Calculated properties

When KMnCl$_3$ (potassium manganese chloride) (Pnma, no. 62) is calculated with r²SCAN+U, the E$_{form}$ is -1.90 eV atom⁻¹. As measured, KMnCl3 (phase not stated) has a formation enthalpy of -223.4 kcal/mol, or -1.938 eV/atom (298 K, solution calorimetry). When K$_3$FeO$_3$ (C2/m, no. 12) is calculated with r²SCAN, the E$_{form}$ is -1.62 eV atom⁻¹.